With DFT (PBEsol), we obtain for triclinic SnZnLi2S3Se [P1] a static dielectric constant of 8.3. With HSE06 hybrid DFT, we obtain for tetragonal ZnEu [P4/mmm] a computed band gap of 0.00 eV. Calculations on tetragonal Cu6AgIr [P4/mmm] with AM05 yield a density of states within about 0.2 eV of the Fermi level of 0.525 states/eV per atom. With DFT-LDA, we obtain for rhombohedral Ti2MgCaO6 [R3] (remark: doubtful) a hole mass (harmonic mean over directions) of 1.914 m_e. Calculations on tetragonal W2V5Ta [I4/mmm] with HSE06 hybrid DFT yield a volume of 14.3 Å³/atom. With DFT (PBEsol), we obtain for orthorhombic ZnAsP [I2_12_12_1] a mean electron effective mass of 0.21 m_e. With MACE-MPA-0 (machine-learned potential), we obtain for orthorhombic Bi2Fe [Pnnm] (remark: doubtful: it relaxed to a cell whose proportions differ from the given one's by over 8%; without LO-TO splitting) a highest zone-center phonon frequency of 192 cm-1. With r2SCAN meta-GGA, we obtain for IrCuAl2 [Cmme] (remark: doubtful) a phonon-limited resistivity at 300 K of 24.8 μΩ cm. Calculations on tetragonal Ni2AuW [I-4m2] with DFT (PBEsol) yield an elastic constant C13 of 205.2 GPa, an elastic constant C33 of 368.6 GPa, an elastic constant C44 of 112.5 GPa and a Poisson's ratio (Hill average) of 0.367. With SG4, we obtain for CoSi2 [I4/mcm] (on the lattice of CoGe2) a density of states within about 0.4 eV of the Fermi level of 0.430 states/eV per atom and a highest zone-centre vibration of the computed cell of 335.4 cm⁻¹. Calculations on CrRh2 [Immm] with DFT (PBEsol) (remark: not the ground state; doubtful) yield a bulk modulus of 291 GPa. With HSE06 hybrid DFT, we obtain for Ag2WS4 [I-42m] a computed band gap of 2.13 eV. Calculations on rhombohedral rubidium niobate [R3m] with HSE06 hybrid DFT yield a computed smallest direct gap of 4.864 eV. Calculations on trigonal rubidium tellurite [P321] ((0001) in-plane biaxial strain of +0.75%) with r2SCAN meta-GGA (remark: without LO-TO splitting) yield a highest zone-center phonon frequency of 766 cm-1. Calculations on orthorhombic Zn3BeSeTeS2 [Pmm2] with HSE06 hybrid DFT (remark: without LO-TO splitting) yield a highest zone-center phonon frequency of 505 cm-1. Calculations on monoclinic NbTaCS2 [C2/m] (cell parameters taken from TaNbCSe2) with r2SCAN+D3(BJ) yield a mean distance to the nearest neighbour of 2.344 Å and a mean distance from the S site to its 3 nearest neighbours of 2.496 Å. Calculations on Ag4Cl3Br [I-42m] with GFN1-xTB (tight binding) yield a volume of 28.6 Å³/atom. Calculations on rhombohedral AuCa2O2Br [R-3m] with DFT-LDA (remark: doubtful: it includes the strain energy of another functional's geometry) yield a formation energy of -2.31 eV/atom. Calculations on tetragonal AuZr4Ge [I422] with r2SCAN meta-GGA yield a density of states within about 0.2 eV of the Fermi level of 1.107 states/eV per atom, a Drude plasma energy (mean over directions) of 2.958 eV, a Drude plasma energy (in the basal plane) of 2.717 eV, a Drude plasma energy (along c) of 3.390 eV, a resistivity times mean free path, ρλ (mean over directions) of 14.16 10⁻¹⁶ Ω m² and a resistivity times mean free path, ρλ (in the basal plane) of 15.49 10⁻¹⁶ Ω m². Calculations on orthorhombic Ga2HfLa [Cmmm] with DFT (PBEsol) (remark: doubtful: it relaxed to a cell whose proportions differ from the given one's by over 8%) yield a computed band gap of 0.00 eV. With PET-OMat-S (machine-learned potential), we obtain for tetragonal Cs2TeCl4Br2 [I4/mmm] a formation energy of -1.43 eV/atom. With HSE06 hybrid DFT, we obtain for orthorhombic CuPdRhTi [Pmmm] (cell parameters taken from ZrRhPdCu) a density of states within about 0.2 eV of the Fermi level of 0.236 states/eV per atom and a mean Fermi velocity of 3.769 10⁵ m/s. With DFT (PBEsol), we obtain for trigonal ZrHf3S2 [P-3m1] a density of states within about 0.4 eV of the Fermi level of 0.390 states/eV per atom, a shear modulus (Hill average) of 56.68 GPa, a Young's modulus (Hill average) of 149.9 GPa, an elastic constant C11 of 206.5 GPa, an elastic constant C12 of 88.79 GPa and an elastic constant C13 of 116.8 GPa. With vdW-DF3-opt1, we obtain for tetragonal Al2GaZr [I4/mmm] a bulk modulus of 107 GPa.